DFT results

O6 Sc1 Sr2 Ta1 [C2/m, monoclinic] by GGA-PBEsol (remark: doubtful) → m_h* (harmonic average over directions) 2.178 m_e
Cd2 S3 Se1 Zn2 [P3m1, trigonal], +3.6% [1-100] uniaxial strain, lateral dimensions fixed by GGA-PBEsol → m_h* (harmonic average over directions) 0.327 m_e, strain energy per atom 7.247 meV/atom, uniaxial stress (tension positive) 3.057 GPa
O9 Pb3 Sn1 Ti2 [Cm, monoclinic], biaxially strained by +1.5% in the (001) plane by GGA-PBE → m_h* (harmonic average over directions) 0.716 m_e, strain energy per atom 2.680 meV/atom, mean in-plane stress (negative in compression) 2.174 GPa
CsMgF3 [Pm-3m], on the lattice of RbMgF3 by GGA-PBE (remark: doubtful) → m_h* (harmonic average over directions) 1.196 m_e
Al1 In2 N4 Sc1 [P-42m, tetragonal] by GGA-PBE (remark: doubtful) → m_h* (harmonic average over directions) 1.547 m_e
Ge1 Mg1 N2 [R3m, rhombohedral] by PBE+D3(BJ) (remark: doubtful: the gap is so narrow that the bands may be inverted) → m_h* (harmonic average over directions) 0.354 m_e
monoclinic GaAlO3 by GGA-PBEsol → m_h* (harmonic average over directions) 4.667 m_e
KLaTi2O6 [Amm2], +3.38% shear strain between [100] and [001] by revTPSS (remark: doubtful) → m_h* (harmonic average over directions) 1.259 m_e
Ge2 O8 Si1 Sn1 [Imm2, orthorhombic], under 12 GPa pressure by mBJ → m_h* (harmonic average over directions) 1.545 m_e
Al4 As3 Ga2 Sb3 [Cm, monoclinic], biaxially strained by +1.5% in the (100) plane by GGA-PBEsol → m_h* (harmonic average over directions) 0.126 m_e, strain energy per atom 3.186 meV/atom, mean in-plane stress (negative in compression) 1.323 GPa
Al1 As3 Ga3 P1 [Cm, monoclinic], biaxially strained by +0.8% in the (010) plane by GGA-PBEsol → m_h* (harmonic average over directions) 0.141 m_e, strain energy per atom 1.270 meV/atom, mean in-plane stress (negative in compression) 1.244 GPa
ordered W0.75Mo0.25O3 [I4mm, tetragonal], biaxially strained by -2% in the (001) plane by GGA-PBEsol (remark: doubtful) → m_h* (harmonic average over directions) 1.564 m_e
O6 Y2 Zn1 Zr1 [P2_1/c, monoclinic] by GGA-PBE (remark: doubtful) → m_h* (harmonic average over directions) 1.218 m_e
Ag2 Cr1 O4 [Cmcm, orthorhombic] by LDA → m_h* (harmonic average over directions) 1.129 m_e
o-HfO2 [Pca2_1, orthorhombic], biaxially strained by +2% in the (001) plane by SCAN → m_h* (harmonic average over directions) 1.974 m_e, strain energy per atom 11.50 meV/atom, mean in-plane stress (negative in compression) 8.169 GPa
Ca2Ta2O7 [Fd-3m], -0.75% biaxial strain in the (111) plane by GGA-PBEsol → m_h* (harmonic average over directions) 1.548 m_e, strain energy per atom 1.765 meV/atom, mean in-plane stress (negative in compression) -2.641 GPa
Al2 Ga6 S2 Se3 Te3 [Pm, monoclinic], under 1.5 GPa pressure by GLLB-SC → m_h* (harmonic average over directions) 0.338 m_e
AgBiO2 [R-3m], +1.5% biaxial strain in the (0001) plane, other dimensions held by GGA-PBE → m_h* (harmonic average over directions) 1.585 m_e
Ge2 S2 Se1 Sn2 Te1 [Pm, monoclinic], [001] axis strained uniaxially by -1.6% by rev-vdW-DF2 (remark: doubtful: the k-points may have missed a band edge, or a crossing of bands) → m_h* (harmonic average over directions) 0.533 m_e
S2 Se1 Zn3 [P3m1, trigonal], under 1.5 GPa pressure by GGA-PBE → m_h* (harmonic average over directions) 0.334 m_e
ordered Sn0.25Si0.75C [P-43m, cubic], biaxially strained by -0.5% in the (111) plane by GGA-PBE → m_h* (harmonic average over directions) 0.609 m_e, strain energy per atom 0.943 meV/atom, mean in-plane stress (negative in compression) -2.438 GPa
ordered Ba0.75Sr0.25Te [Pm-3m, cubic], [110] axis strained uniaxially by +2% by GGA-PBE → m_h* (harmonic average over directions) 0.368 m_e
La2ScAlO6 [P4/mmm], at 4 GPa by GGA-PBE (remark: doubtful) → m_h* (harmonic average over directions) 1.176 m_e
K2CaC2O6 [R-3m], -1% biaxial strain in the (0001) plane by LDA (remark: doubtful) → m_h* (harmonic average over directions) 1.958 m_e